According to HSE06 on r²SCAN+rVV10 geometries, rock-salt CaO with 4 Mg for Ca in 16 formula units (one quasi-random cell, stress-free) (remark: not checked against measurements) has an energy relative to 0.75 rock-salt CaO + 0.25 rock-salt MgO of 155.8 meV per formula unit.